DFT results

## Al3 As2 In1 P2 (Fmm2)
GFN1-xTB (tight binding) results
volume: 22 Å³/atom